DFT results

formula; space group; functional; remark; result; measured
HgAs2; #33; r²SCAN+rVV10; -; mean atomic volume 27.0 Å³ per atom; -
CsAu2Te; #166; r²SCAN+rVV10; -; net magnetic moment μ 0.00 Bohr magnetons per atom; -
tetragonal lanthanum oxyfluoride; -; r²SCAN; -; "theoretical density 6.05 g/cm^3; energy above the convex hull of competing phases 91 meV/atom; crystal binding energy relative to isolated atoms 6.62 eV atom⁻¹"; LaOF (CaF2 type, Fm-3m): density 6 g/cm³ (X-ray density from lattice constants, X-ray diffraction)
Fe9Si3O16; #160; r²SCAN+U; the magnetic order is undecided; "largest site-resolved magnetic moment 3.92 μB; magnetization 0.81 T; energetic preference for ferromagnetism over the lowest-lying alternative ordering -72 meV per magnetic atom"; -
TmNi4B4; P42/nmc; GGA-PBE; -; B0 210 GPa; -
CuMnF4; #13; r²SCAN+U; -; "theoretical density 4.48 g/cm^3; energy above the convex hull of competing phases 5 meV/atom"; -
Ca4Pd3Si13; P4mm; r²SCAN; -; net magnetic moment μ 0.00 Bohr magnetons per atom; -
CdMnO3; Fd-3m; GGA-PBE; -; mean atomic volume 11.8 Å³ per atom; -
Na3P7 (trisodium heptaphosphide); #161; r²SCAN+rVV10; -; net magnetic moment μ 0.00 Bohr magnetons per atom; -
Li4ZnIrO6; #5; r²SCAN; -; mean atomic volume 8.9 Å³ per atom; -
MgIr2Ga4; #123; r²SCAN; -; net magnetic moment μ 0.00 Bohr magnetons per atom; -
Mg4Ni2TiO8; I4/mmm; HSE; -; "theoretical smallest direct band-gap energy Eg,dir 4.88 eV; theoretical density 4.39 g/cm^3"; -
BaCuScS3; #63; r²SCAN; -; B0 65 GPa; -
LiAlF4; C2221; r²SCAN; -; E_f -3.63 eV atom⁻¹; -
CoAlSb2Se6; Pmn21; r²SCAN+rVV10; -; mean atomic volume 22.6 Å³ per atom; -
V2Br5Cl; Fdd2; r²SCAN+U+rVV10; -; mean atomic volume 26.9 Å³ per atom; -